Computed values

formula  space group  case  theory  remark  formation energy [eV]
magnesium monoxide (MgO)  -  neutral missing O atom (VO), O-rich limit, 32-atom supercell  DFT (PBEsol)  -  6.90
Ba2GeSi  Amm2  neutral Ge-on-Si antisite, 28-atom cell, from the pure elements  PET-MAD-S 1.6 (machine-learned potential)  -  -0.41
ferroelectric lithium metatantalate  R3c  neutral missing Li atom (VLi), vs. pure elements, 40 atoms/cell  DFT (PBEsol)  -  5.13
η-Hf3N2  R-3m  neutral Hf vacancy (6-fold site), 35-atom cell, N-rich  r2SCAN meta-GGA  -  0.55
In2MnO4  Fd-3m  neutral Mn on the In site (MnIn), vs. pure elements, 28 atoms/cell  DFT (PBEsol)  doubtful  0.30
AuCrV2O7  C2  neutral Cr interstitial, 33-atom cell, from the pure elements  DFT (PBEsol)  -  0.76
MnNaAs  P4/nmm  neutral missing As atom (VAs), vs. pure elements, 24 atoms/cell  MACE-MPA-0 (machine-learned potential)  -  2.89
ordered W0.5Mo0.5Se1.75Te0.25  Cm  neutral F interstitial (F_i), vs. pure elements, 24 atoms/cell  rVV10  -  -0.72
ZrTi2N3  P-3m1  neutral N vacancy (next to 3 Ti and 3 Zr), 24-atom cell, from the pure elements  PBE+rVV10L  doubtful: it includes the strain energy of another functional's geometry  3.06
GaB3As3Sb  Pmm2  neutral B on the As site (BAs) (site 2 of 3), vs. pure elements, 32 atoms/cell  PBEsol+D3  doubtful: it includes the strain energy of another functional's geometry  0.97
GaB6As  C2  neutral B vacancy (site 11 of 12), 32-atom cell, from the pure elements  r2SCAN meta-GGA  -  1.78
ordered MoS1.5Te0.25Se0.25  Cm  neutral missing Mo atom (VMo) (site 4 of 4), vs. pure elements, 24 atoms/cell  PET-OMat-S+D3(BJ) (machine-learned potential)  -  4.95
BiSnSbSe4  R3m  neutral missing Sn atom (VSn), vs. pure elements, 28 atoms/cell  revTPSS  doubtful: it includes the strain energy of another functional's geometry  1.90
Sn3TaSe8  P2/m  neutral Sn self-interstitial (Sn_i), vs. pure elements, 24 atoms/cell  vdW-DF2  doubtful: it includes the strain energy of another functional's geometry  2.09
InGaSSe  P-6m2  neutral Se vacancy, 32-atom cell, from the pure elements  MACE-MPA-0+D3(BJ) (machine-learned potential)  -  1.88
NbTi3Si3Ge  Pm  neutral Ge-on-Si antisite (site 3 of 3), 32-atom cell, from the pure elements  r2SCAN meta-GGA  doubtful: it includes the strain energy of another functional's geometry  0.27
collapsed tetragonal calcium iron arsenide  -  neutral missing Ca atom (VCa), vs. pure elements, 25 atoms/cell  DFT (PBEsol)  -  3.07
SrHfSe6  -  neutral Hf-on-Sr antisite in a sheet, 32-atom cell, from the pure elements  r2SCAN meta-GGA  doubtful: it includes the strain energy of another functional's geometry  -0.56
calcium gallium sulfide (CaGa2S4)  Cccm  neutral Ga on the Ca site (GaCa), vs. pure elements, 28 atoms/cell  DFT (PBEsol)  -  4.94
ordered In0.25Ga0.75S  P3m1  neutral missing Ga atom (VGa) (site 1 of 3), vs. pure elements, 32 atoms/cell  PBE+rVV10L  doubtful: it includes the strain energy of another functional's geometry  3.24
α-gallium sesquioxide  -  neutral missing Ga atom (VGa), O-rich limit, 40-atom supercell  r2SCAN meta-GGA  -  4.54
SnPb4S4Te  Cm  neutral O interstitial (O_i), vs. pure elements, 30 atoms/cell  SCAN  doubtful: it includes the strain energy of another functional's geometry  -0.73
trigonal GST147  -  neutral O interstitial (O_i), vs. pure elements, 36 atoms/cell  rev-vdW-DF2  doubtful  -0.78
TiCu4P2As2  P4/mmm  neutral As on the Ti site (AsTi), vs. pure elements, 36 atoms/cell  DFT (PBE)  -  3.56
PdScSb  Imm2  neutral missing Sb atom (VSb), +0.75% biaxial epitaxial strain on (110) (ordered-phase indexing), 24-atom simulation cell, elemental phases as reference  PET-OMat-S (machine-learned potential)  -  3.81
Ga5AlN6  Cm  neutral N vacancy (site 2 of 6), 36-atom cell, from the pure elements  PET-OMat-S (machine-learned potential)  -  2.85
HgCsF3  P4/mmm  neutral missing Hg atom (VHg), biaxially strained by -1.2% in the (001) plane, supercell of 30 atoms, pure-element chemical potentials  MACE-MPA-0 (machine-learned potential)  -  2.64
WNbS2Se2  P-6m2  neutral missing Nb atom (VNb), vs. pure elements, 24 atoms/cell  MACE-MPA-0 (machine-learned potential)  doubtful: it includes the strain energy of another functional's geometry  4.06
SnRb2O2  P2_12_12_1  neutral missing O atom (VO) (4-fold site), vs. pure elements, 40 atoms/cell  r2SCAN meta-GGA  -  4.07
WTaC2  Pmm2  neutral missing C atom (VC) (next to 4 Ta and 2 W), vs. pure elements, 32 atoms/cell  DFT (PBE)  -  1.18
Mo2WTaS8  Pmm2  neutral Ta on the Mo site (TaMo) (site 1 of 2), vs. pure elements, 24 atoms/cell  r2SCAN meta-GGA  doubtful: it includes the strain energy of another functional's geometry  -0.48
TaNbN2  P-6m2  neutral Ta-on-Nb antisite, 36-atom cell, from the pure elements  MACE-MPA-0 (machine-learned potential)  -  -0.07